DFT results

Crystal & Case & Method & Remark & C_Q(¹⁷O) [MHz] \\
\hline
low-density a-InGaZnO4 model with ρ = 4.75 g·cm⁻³ & O atom (bonded to 3 Ga; 2.68 Å from the defect) at interstitial H (charge -1; as H on metal; nearest metals Ga at 1.6 Å, In at 2.3 Å, Zn at 2.7 Å, Ga at 3.0 Å and Ga at 3.0 Å) & LAK on r²SCAN geometries & such values missed their lab check; a learned potential made the glass; usually not the lowest form at this charge; includes a lasting rearrangement of the glass & 2.77 \\